Q: What does r2SCAN meta-GGA give for an isolated Rh impurity in L21 Co2FeAl (remark: it replaces Co; with a chemical potential of -0.45 eV for the replaced atom)?
A: The heat of solution from its element is -1.10 eV.

Q: What does r2SCAN meta-GGA give for an isolated In impurity in Sc4SeS2 (space group R-3m) (remark: it replaces Se; with a chemical potential of -3.82 eV for the replaced atom)?
A: The heat of solution from its element is -0.09 eV.

Task: estimate the r2SCAN meta-GGA result for an isolated Sr impurity in TaAs (space group I41md) (remark: it replaces Ta; with a chemical potential of -0.93 eV for the replaced atom).
Answer: heat of solution from its element 1.79 eV

Task: estimate the r2SCAN meta-GGA result for an isolated Si impurity in D0a Cu3Al (remark: it replaces Al; with a chemical potential of -0.69 eV for the replaced atom).
Answer: heat of solution from its element -0.11 eV